{"compound": "monoclinic Ni6CuAu", "space_group": "P2/m", "method": "PBEsol+SOC", "density of states within about 0.2 eV of the Fermi energy [states/eV per atom]": 1.528, "largest local magnetic moment (spin contribution) [Bohr magnetons]": 0.548, "highest atom-resolved orbital moment m_L in absolute value [Bohr magnetons]": 0.062}
{"compound": "monoclinic Sc3Pd4Zn2", "space_group": "C2/m", "method": "r²SCAN", "bulk modulus [GPa]": 114}
{"compound": "orthorhombic InAsO4", "space_group": "C222_1", "method": "SevenNet-l3i5+D3(BJ) (machine-learned potential)", "remark": "without LO-TO splitting", "highest Γ-point phonon frequency [1/cm]": 851}
{"compound": "rhombohedral Pt4B", "space_group": "R-3m", "method": "PET-OMAD-S (machine-learned potential)", "ΔE_f [eV per atom]": -0.14}